Q: What does optB88-vdW give for an atomically thin sheet of tungstenite (WS2) (P6_3/mmc) (2L)?
A: The theoretical minimum vertical band gap is 1.790 eV.
As measured, bulk WS2 (P63/mmc) has a smallest direct gap of 1.98 eV (300 K, A exciton transition energy, exciton binding not added).

Q: What does r²SCAN give for KLaHf2O6 (I-42m)?
A: The theoretical minimum vertical band gap is 4.637 eV.